PBEsol run on Ga2AlSbAs2 [I-4m2] (remark: doubtful: the gap is so narrow that the bands may be inverted) finished: electron effective mass = 0.03 m0